Simulation summary

compound; symmetry; system; method; frequency below which heat is carried (50%) [cm-1]; frequency below which heat is carried (90%) [cm-1]
MgCdTeSe; #9; temperature: 300 K; r²SCAN+rVV10; 25; 67
orthorhombic perovskite YGaO3; -; temperature: 600 K; r2SCAN meta-GGA; 77; 276
FeNbTe3; #11; temperature: 300 K; r²SCAN+rVV10; 38; 78
RbAuO2; #63; temperature: 300 K; r2SCAN meta-GGA; 126; 242
GdSF; P4/nmm; at 300 K; r2SCAN meta-GGA; 65; 202
Fe2Co3Ge; P-3m1; at 600 K; r2SCAN meta-GGA; 157; 235
P-AuBr; -; temperature: 300 K; r²SCAN+rVV10; 36; 165
Cu3Nb2O8; P-1; at 600 K; r2SCAN meta-GGA; 64; 221
K2Zn2Be2Si3O11; Imma; at 300 K; r2SCAN meta-GGA; 54; 278
Sr2CoTeO6; #14; temperature: 300 K; r²SCAN+U; 63; 367
MgZrPt2Sb2; #122; temperature: 300 K; r2SCAN meta-GGA; 46; 88
La6MoO12; #148; temperature: 600 K; r2SCAN meta-GGA; 46; 141
PbPdF4; #140; temperature: 300 K; r2SCAN meta-GGA; 40; 204
LaNbO4; #13; temperature: 300 K; r2SCAN meta-GGA; 68; 305
Y2MnSnO6; #146; temperature: 300 K; r²SCAN+U; 59; 158
Cs4K2CuSi2O8; P42/mnm; at 300 K; r2SCAN meta-GGA; 36; 205
CoAl2O4; #227; temperature: 300 K; r²SCAN+U; 110; 310
FeOF; #84; temperature: 600 K; r²SCAN+U; 103; 253
ordered MoSe0.5S1.5; #187; temperature: 300 K; r²SCAN+rVV10; 104; 161
MgIn2TiO6; #146; temperature: 300 K; r2SCAN meta-GGA; 66; 115
pyrochlore Ho2Sn2O7; -; temperature: 300 K; r2SCAN meta-GGA; 48; 220
clinopyroxene NaInGe2O6; -; temperature: 300 K; r2SCAN meta-GGA; 54; 183
AgNiIrF6; #163; temperature: 300 K; r²SCAN+U; 46; 145
B19 TiAu; -; temperature: 600 K; r2SCAN meta-GGA; 53; 172
CsNiI3; #194; temperature: 300 K; r²SCAN+U+rVV10; 29; 82
Ti7TaC8; #225; temperature: 600 K; r2SCAN meta-GGA; 118; 548
ZnMnFe4O8; #216; temperature: 600 K; r²SCAN+U; 59; 155
Co3(BO3)2 kotoite; -; temperature: 600 K; r²SCAN+U; 77; 253
Y(SeO4)F; #12; temperature: 300 K; r2SCAN meta-GGA; 57; 222
PuBr3-type NdBr3; -; temperature: 300 K; r²SCAN+rVV10; 41; 113
Cu2CdSiSeS3; Cm; at 600 K; r2SCAN meta-GGA; 31; 58
ZnMn3F8; #21; temperature: 300 K; r²SCAN+U; 51; 154